Calculated properties

When the gas-phase reaction ZnEt2 + H2S → ZnEt(SH) + C2H6 is calculated with PBE0-D3(BJ) (remark: not checked against measurements; the barrier from the reactants' complex may be much higher), the activation enthalpy at 298 K (one step, from separated reactants) is 51.5 kJ/mol and the activation entropy at 298 K and 1 bar (one step, from separated reactants) is -147 J/(mol K).

We ran harmonic transition-state theory on rev-vdW-DF2 on the bond scission of adsorbed CH2C(O)CHCCHC that gives CHC(O)CHCCHC* and H* on ruthenium (0001) (remark: this method missed its lab check on barriers) and found that its log10 of the forward rate constant in s⁻¹ (200 °C) is 5.8, its log10 of the forward rate constant in s⁻¹ (300 °C) is 7.1, its log10 of the forward rate constant in s⁻¹ (400 °C) is 8.0 and its log10 of the backward rate constant in s⁻¹ (300 °C, per site at unit coverages) is 8.2.